compound & system & method & remark & absolute gallium-71 quadrupolar coupling C_Q averaged over all gallium atoms [MHz] & average magnitude of C_Q(⁷¹Ga) for the 18 Ga atoms bonded to 4 O [MHz] & average magnitude of C_Q(⁷¹Ga) for the 5 Ga atoms bonded to 5 O [MHz] \\
\hline
a-InGaZnO$_{4}$ (cooling rate 270 K/ps) & 24 Ga atoms, pristine, quenched model 6 & DFT-r2SCAN & such values missed their lab check; a learned potential made the glass & 16.5 & 17.4 & 15.5 \\